Compound	Symmetry	Case	Functional	Remark	Result
IrPt2	Immm	+1% biaxial strain in the (001) plane	PET-OMAD-S (machine-learned potential)	-	E_strain 4.240 meV/atom; direction-averaged in-plane stress σ_ip (positive for tension) 4.720 GPa
SnSSe	P2/m, monoclinic	+2% strain applied along the [001] axis	MACE-MPA-0+D3(BJ) (machine-learned potential)	-	E_strain 2.896 meV/atom; applied uniaxial stress (σ > 0 for tension) 1.926 GPa
ilmenite zinc metastannate	-	-0.5% (10-10) biaxial strain	rigid-ion Morse (force field)	-	E_strain 0.474 meV/atom; direction-averaged in-plane stress σ_ip (positive for tension) -1.337 GPa
FeCo3S8	R-3	+1% biaxial strain in the (0001) plane	PET-OMat-S (machine-learned potential)	-	E_strain 2.275 meV/atom; direction-averaged in-plane stress σ_ip (positive for tension) 2.625 GPa
ordered In0.75Al0.25P	P-43m, cubic	-1.2% (001) biaxial strain	SevenNet-0 (machine-learned potential)	-	E_strain 2.122 meV/atom; direction-averaged in-plane stress σ_ip (positive for tension) -1.145 GPa
indium antimonide-IV	Cmcm, orthorhombic	uniaxial ε_[001] = +1.6%, ε_⊥ = 0	MACE-MPA-0 (machine-learned potential)	doubtful: it relaxed to a cell whose proportions differ from the given one's by over 8%	E_strain 0.700 meV/atom; applied uniaxial stress (σ > 0 for tension) 0.458 GPa
wurtzite zinc sulfide	P63mc, hexagonal	+2.4% strain applied along the [11-20] axis	DFT-PBEsol	-	E_strain 2.975 meV/atom; applied uniaxial stress (σ > 0 for tension) 2.155 GPa
Hg5Se2Te3	C2	-3% biaxial strain in the (001) plane	DFT (LDA)	-	E_strain 8.538 meV/atom; direction-averaged in-plane stress σ_ip (positive for tension) -1.552 GPa
Na4Ag4SeSTe2	I4mm, tetragonal	+2.4% (001) biaxial strain	DFT-PBEsol	-	E_strain 3.824 meV/atom; direction-averaged in-plane stress σ_ip (positive for tension) 1.161 GPa
zinc-blende gallium arsenide	-	+1.5% strain applied along the [110] axis	DFT-PBE	-	E_strain 1.584 meV/atom; applied uniaxial stress (σ > 0 for tension) 1.469 GPa
MnPtCo6	P4/mmm, tetragonal	applied [001]–[100] shear of +1.12%	PET-OMat-S (machine-learned potential)	not the ground state	E_strain 0.544 meV/atom; shear stress component 1.328 GPa
HgFeAl4Se8	F-43m, cubic	(001) plane strained biaxially by +2.25%, remaining dimensions unchanged	PET-OMat-S+D3(BJ) (machine-learned potential)	-	E_strain 9.860 meV/atom; direction-averaged in-plane stress σ_ip (positive for tension) 3.031 GPa
Na4Mg2SeS3	Fmm2, orthorhombic	+1.5% strain applied along the [010] axis	DFT-PBEsol	-	E_strain 0.603 meV/atom; applied uniaxial stress (σ > 0 for tension) 0.608 GPa
MnCoNi6	P4/mmm	+3% uniaxial strain along [001]	PET-OMat-S (machine-learned potential)	-	E_strain 4.716 meV/atom; applied uniaxial stress (σ > 0 for tension) 4.729 GPa
NiCu4	R-3m, rhombohedral	-1.2% strain applied along the [0001] axis	PET-OMat-S (machine-learned potential)	-	E_strain 1.199 meV/atom; applied uniaxial stress (σ > 0 for tension) -2.770 GPa
Zn3SSeTe	P3m1, trigonal	-1.5% (0001) biaxial strain	Stillinger-Weber (force field)	-	E_strain 6.668 meV/atom; direction-averaged in-plane stress σ_ip (positive for tension) -3.036 GPa